Sc5GaAl4 in P4/mmm by r²SCAN → colour CIELAB (L*) 82, colour CIELAB (a*) -1, colour CIELAB (b*) 4, colour CIELAB (C*) 4
Ti₆MnGe₂ in P-62m, hexagonal by r²SCAN → colour CIELAB (L*) 76, colour CIELAB (a*) 2, colour CIELAB (b*) 2, colour CIELAB (C*) 3